Calculated properties

Compound & Case & Theory & Remark & Result \\
\hline
reaction cyclo[CCHCHCHCH]* → CHCHCHCHC* on Al/Ru-terminated RuAl(110) & - & RPBE//rev-vdW-DF2 & - & E$_{TS}$ − E$_{IS}$, with the adsorbed reactant as initial state 0.73 eV \\
reaction CN* → C* + N* on Al-terminated D023-ZrAl3(110) & - & optB88-vdW//rev-vdW-DF2 & the same calculation in rev-vdW-DF2 missed its lab check & E$_{TS}$ − E$_{IS}$, with the adsorbed reactant as initial state 1.17 eV \\
elementary step C$_2$H$_2$* → CHC* + H* on the Al/Cu-terminated η2-CuAl(001) surface, with cell axes ordered b < c < a & - & RPBE//rev-vdW-DF2 & - & E$_{TS}$ − E$_{IS}$, with the adsorbed reactant as initial state 1.80 eV; transition-state level on the energy profile, with the gas-phase reactant as zero 0.22 eV \\
CH$_3$OH* → CH$_2$OH* + H* on Mo(321) precovered with 7.2 Cl/nm² & surface cell area 1.11 nm² & optB88-vdW//rev-vdW-DF2 & the same calculation in rev-vdW-DF2 missed its lab check on clean surfaces' barriers & E$_{TS}$ − E$_{IS}$, with the adsorbed reactant as initial state 1.43 eV; E$_a$,rev (from separately adsorbed products) 1.21 eV; transition-state level on the energy profile, with the gas-phase reactant as zero 0.42 eV; transition-state energy relative to that on the clean surface, both referenced to the gas phase 0.72 eV \\
reaction Al(N(CH3)2)3* → Al(N(CH3)2)2* + N(CH3)2* on Al/Ni-terminated NiAl(110) precovered with 2.4 acac per nm² & 1.64 nm² cell, acac: acetylacetonate & optB88-vdW//rev-vdW-DF2 & the same calculation in rev-vdW-DF2 missed its lab check on clean surfaces' barriers & E$_{TS}$ − E$_{IS}$, with the adsorbed reactant as initial state 0.82 eV; transition-state level on the energy profile, with the gas-phase reactant as zero 0.14 eV; transition-state energy relative to that on the clean surface, both referenced to the gas phase 2.12 eV \\
acac-release step BH$_2$OC(CH$_3$)(CHC(CH$_3$)(O))* ⟶ acac* + BH$_2$* at the Rh(211) surface & acac: acetylacetonate & RPBE//rev-vdW-DF2 & a lower, chelated state may have been missed & E$_{TS}$ − E$_{IS}$, with the adsorbed reactant as initial state 0.69 eV \\
reaction SiH$_2$I$_2$* → SiHI$_2$* + H* on Si-terminated tetragonal WSi$_2$(112) precovered with 9.6 CO per nm² & surface cell area 1.24 nm² & rev-vdW-DF2 & this method missed its lab check on clean surfaces' barriers; the surface itself rearranges; the layer rearranges into a lower form than its reference; an adsorbed state may be short-lived; the layer has a lower arrangement that the search missed; counts from the reactant's rearranged layer; the search may have missed a lower arrangement of the layer; may include a further rebuilding of the surface; the layer is metastable; only an estimate, as no saddle converged; the top lies below the separated reactants or products & E$_{TS}$ − E$_{IS}$, with the adsorbed reactant as initial state 1.45 eV \\
reaction SiH$_4$* → SiH$_3$* + H* on Si-terminated Mo$_3$Si(110) precovered with 3.0 CO per nm² & surface cell area 1.35 nm² & r²SCAN+rVV10//rev-vdW-DF2 & the same calculation in rev-vdW-DF2 missed its lab check on clean surfaces' barriers & E$_{TS}$ − E$_{IS}$, with the adsorbed reactant as initial state 0.22 eV; E$_a$,rev (from separately adsorbed products) 0.16 eV; transition-state level on the energy profile, with the gas-phase reactant as zero -1.29 eV; transition-state energy relative to that on the clean surface, both referenced to the gas phase -0.01 eV \\
CHCHCHCHCH(ads) → CHCHCCHCH(ads) + H(ads) on CoSi$_2$(110) with mixed Co/Si termination & - & r²SCAN+rVV10//rev-vdW-DF2 & the same calculation in rev-vdW-DF2 missed its lab check & E$_{TS}$ − E$_{IS}$, with the adsorbed reactant as initial state 0.43 eV \\
reaction Si$_3$H$_8$* → SiH$_3$SiH$_2$SiH$_2$* + H* on Si-terminated tetragonal MoSi$_2$(112) precovered with 4.0 PF$_3$ per nm² & surface cell area 1.24 nm² & r²SCAN+rVV10//rev-vdW-DF2 & the same calculation in rev-vdW-DF2 missed its lab check on clean surfaces' barriers; the surface itself rearranges; the layer rearranges into a lower form than its reference; an adsorbed state may be short-lived; the layer has a lower arrangement that the search missed; counts from the reactant's rearranged layer; the top may be too high, as its layer is in a higher form than the reactant's; the search may have missed a lower arrangement of the layer & E$_{TS}$ − E$_{IS}$, with the adsorbed reactant as initial state 0.38 eV \\
RhF$_6$* → RhF$_5$* + F* on Si-terminated RhSi(011) (MnP type, b < a < c) with 12.6 H nm⁻² preadsorbed & surface cell area 1.58 nm² & rev-vdW-DF2 & this method missed its lab check on clean surfaces' barriers; it may split as it lands & E$_{TS}$ − E$_{IS}$, with the adsorbed reactant as initial state 0.16 eV \\
F-transfer step from adsorbed CH$_3$F to the Co(0001) surface, CH$_3$F* → CH$_3$* + F* & - & optB88-vdW//rev-vdW-DF2 & the same calculation in rev-vdW-DF2 missed its lab check; the barrier may be too low, as DFT didn't follow the whole path & E$_{TS}$ − E$_{IS}$, with the adsorbed reactant as initial state 1.03 eV; transition-state level on the energy profile, with the gas-phase reactant as zero 0.76 eV \\
the reaction SiH3Cl* → SiH2Cl* + H* on Ni/Si-terminated NiSi(111) precovered with 8.6 CO per nm² & 1.16 nm² cell & r²SCAN+rVV10//rev-vdW-DF2 & the same calculation in rev-vdW-DF2 missed its lab check on clean surfaces' barriers; the surface itself rearranges & E$_{TS}$ − E$_{IS}$, with the adsorbed reactant as initial state 1.00 eV; transition-state level on the energy profile, with the gas-phase reactant as zero 0.57 eV \\
*CH$_2$CH$_2$N(CH$_2$)CH$_2$ → *CH$_2$CH$_2$NCH$_2$ + *CH$_2$ on the Al-terminated (10$\bar{1}$1) facet of Ni$_2$Al$_3$ & - & optB88-vdW//rev-vdW-DF2 & the same calculation in rev-vdW-DF2 missed its lab check & E$_{TS}$ − E$_{IS}$, with the adsorbed reactant as initial state 1.47 eV \\
SiBrCl* → SiCl* + Br* on Si-terminated ZrSi$_2$(021) (c < a < b) & - & RPBE//rev-vdW-DF2 & - & E$_{TS}$ − E$_{IS}$, with the adsorbed reactant as initial state 0.40 eV \\
H-transfer step from adsorbed CH$_3$C(CH)OH to the Ir(100) surface, CH$_3$C(CH)OH* → CH$_3$C(C)OH* + H* & - & RPBE//rev-vdW-DF2 & - & E$_{TS}$ − E$_{IS}$, with the adsorbed reactant as initial state 0.64 eV \\